MgCd2SSe2 (Imm2, no. 44) by GW (G0W0@PBEsol) => calculated E_gap 2.13 eV
Ag2TeI6 (P-31m), sheet, 1 layer by HISS+SOC => calculated E_gap 2.25 eV
Na2LaSbTe2S2 (P2/m, no. 10) by DFT (r2SCAN) => calculated E_gap 1.44 eV
TaW2Mo4 (I4mm, no. 107), (110) facet, thickness t = 11.1 Å by hybrid DFT (HSE06) => calculated E_gap 0.00 eV
Pd2NiF8 (C2/m, no. 12) by PBEsol+DMFT (remark: not the ground state) => calculated E_gap 1.79 eV
ZrCuAl (P-62m, no. 189), (10-10) facet, thickness t = 11.3 Å by r2SCAN+D3(BJ)-ATM => calculated E_gap 0.00 eV
HfPd2Au (P4/mmm), (110) surface, 4.8 Å film by hybrid DFT (HSE06) => calculated E_gap 0.00 eV
MnAlB (C2/m, no. 12) by hybrid DFT (HSE06) => calculated E_gap 0.65 eV
Li2HCl (R-3m, no. 166), (11-20) facet, thickness t = 11.6 Å by HSE06@PBE => calculated E_gap 4.61 eV
Al2CS (I-42d, no. 122), (110) facet, thickness t = 5.3 Å by HISS => calculated E_gap 2.03 eV
Zr2TiS3Se3 (Cm, no. 8) by HSE06+D3 => calculated E_gap 0.84 eV
TaSn3S4Se4 (Pm, no. 6), two-dimensional (2D) nanosheet, 1 layer thick by N12 => calculated E_gap 0.00 eV
MnAu2Ag6 (C2/m, no. 12), (001) facet, thickness t = 12.1 Å by r2SCAN+rVV10 => calculated E_gap 0.00 eV
NiTaO4 (I4_1md, no. 109), (110) facet, thickness t = 9.3 Å by hybrid DFT (HSE06) => calculated E_gap 2.06 eV
Ta2S3 (P2_1/m, no. 11), (110) facet, thickness t = 5.7 Å by DFT-PBEsol => calculated E_gap 0.00 eV
Ag3Ga2AlSe6 (I-4, no. 82) by DFT (r2SCAN) => calculated E_gap 1.11 eV
NbCo6Al5 (Cmmm, no. 65), (010) facet, thickness t = 6.1 Å by hybrid DFT (HSE06) => calculated E_gap 0.00 eV
CuFeSb (P4/nmm, no. 129), (100) facet, thickness t = 3.8 Å by hybrid DFT (HSE06) => calculated E_gap 0.00 eV
SiGe3S8 (P1, no. 1) by rVV10 => calculated E_gap 1.97 eV
Co2AsPS2 (Pm, no. 6) by GW (G0W0@r2SCAN) (remark: doubtful) => calculated E_gap 0.98 eV
diuranium trinitride (P-3m1, no. 164) by hybrid DFT (HSE06) => calculated E_gap 0.00 eV
Sc3Ga4Ge2 (P-62m, no. 189) by hybrid DFT (HSE06) => calculated E_gap 0.00 eV
YScCu2O4 (P-3m1, no. 164), (11-20) facet, thickness t = 6.7 Å by DFT (LDA) => calculated E_gap 2.22 eV
ScTiPd2 (P4/mmm) by hybrid DFT (HSE06) => calculated E_gap 0.00 eV
AgCu2 (I4/mmm, no. 139), (101) facet, thickness t = 10.6 Å by DFT-PBEsol => calculated E_gap 0.00 eV
Zr2Ru3PdSi3 (Amm2, no. 38), (010) facet, thickness t = 16.3 Å by HSE12s => calculated E_gap 0.00 eV
MgAgF4 (P2_1/c, no. 14), (001) facet, thickness t = 13.5 Å by hybrid DFT (HSE06) => calculated E_gap 0.00 eV
ScPt2Zn (I-4m2, no. 119), (100) facet, thickness t = 7.6 Å by DFT-PBEsol => calculated E_gap 0.00 eV
Ti5Rh4Pd (P4/mmm, no. 123) by r2SCAN+D3(BJ) => calculated E_gap 0.00 eV
Fr3YLu2S6 (C2/m) by r2SCAN+SOC => calculated E_gap 2.37 eV
PdNiCuIn2 (P3m1), (11-20) surface, 4.3 Å film by hybrid DFT (HSE06) => calculated E_gap 0.00 eV
SbS2 (C2/m) by r2SCAN+D3(BJ) => calculated E_gap 1.33 eV